Within r2SCAN+U, Pb3V4O3F19 in Cc is found to have a gap slope with pressure of -21.7 meV/GPa, a calculated gap slope with log volume of 0.65 eV, a calculated least direct gap slope with log volume of 0.68 eV and a hydrostatic bulk modulus of 29.8 GPa.

Within DFT-r2SCAN, rhodium diarsenide in P2₁/c, #14 is found to have an electrons per atom (filled shells, Rh 4d) of 8.2, a band centre from the valence band top (filled shells, Rh 4d) of -3.19 eV, an electrons per atom (filled shells, As 4s) of 1.7, a band centre from the valence band top (filled shells, As 4s) of -11.17 eV, an electrons per atom (filled shells, As 4p) of 3.3 and a band centre from the valence band top (filled shells, As 4p) of -3.59 eV.